Simulation summary

trigonal NaInTiF₆ (P312) was studied in GGA-PBEsol, where its shear modulus (Hill average) equals 8.18 GPa, its Young's modulus (Hill average) equals 22.16 GPa, its elastic constant C11 equals 45.40 GPa, its elastic constant C12 equals 30.81 GPa and its elastic constant C13 equals 17.72 GPa. Within SevenNet-l3i5 (machine-learned potential), triclinic CuAs₂O₆ (P-1) is found to have a shear modulus (Hill average) of 12.84 GPa, a Young's modulus (Hill average) of 32.42 GPa, a Poisson's ratio (Hill average) of 0.262, a longitudinal speed of sound in a polycrystal of 3.282 km/s, a transverse speed of sound in a polycrystal of 1.863 km/s and an elastic Debye temperature of 247.8 K.